Simulation summary

[r2SCAN] Co7In (Fm-3m), on the lattice of Rh7In: density of states within about 0.2 eV of the Fermi level = 1.041 states/eV per atom, spin polarisation near the Fermi level = -67.96 %, largest spin moment on one atom = 2.047 μB
[LDA] Au7Sn (Fm-3m): density of states within about 0.2 eV of the Fermi level = 0.310 states/eV per atom
[HSE06] hexagonal Hf₄ZnInN₂ (P6̄m2, No. 187): density of states within about 0.2 eV of the Fermi level = 0.270 states/eV per atom
[r2SCAN] rhombohedral Zr₂WC₂ (R3m, No. 160), on the lattice of Ti2WC2: density of states within about 0.2 eV of the Fermi level = 0.440 states/eV per atom, Drude plasma energy (mean over directions) = 2.475 eV, Drude plasma energy (in the basal plane) = 2.524 eV, Drude plasma energy (along c) = 2.375 eV, resistivity times mean free path, ρλ (mean over directions) = 20.68 10⁻¹⁶ Ω m², resistivity times mean free path, ρλ (in the basal plane) = 20.12 10⁻¹⁶ Ω m²
[rVV10] trigonal Hf₂TiS₂Se₄ (P3̄m1, No. 164): density of states within about 0.2 eV of the Fermi level = 0.221 states/eV per atom, shear modulus (Hill average) = 23.21 GPa, Young's modulus (Hill average) = 57.67 GPa, elastic constant C11 = 112.8 GPa, elastic constant C12 = 25.20 GPa, elastic constant C13 = 13.10 GPa
[TM] tetragonal BaPtCd₃ (I4mm, No. 107), on the lattice of BaPtIn3: density of states within about 0.2 eV of the Fermi level = 0.521 states/eV per atom
[PBEsol] orthorhombic Sr₂MnO₃ (Immm, No. 71), on the lattice of Sr2CuO3: density of states within about 0.2 eV of the Fermi level = 0.186 states/eV per atom, spin polarisation near the Fermi level = -23.63 %, largest spin moment on one atom = 2.838 μB
[HSE06] triclinic RuAl₇ (P1̄, No. 2): density of states within about 0.2 eV of the Fermi level = 0.374 states/eV per atom